DFT results

r²SCAN+rVV10//rev-vdW-DF2 run on reaction RhCp(CO)2* → RhCp(CO)* + CO* on Al/Rh-terminated RhAl(110) (remark: this method puts whole depositions too far uphill) finished: reaction energy at infinite separation of the adsorbed species = -0.73 eV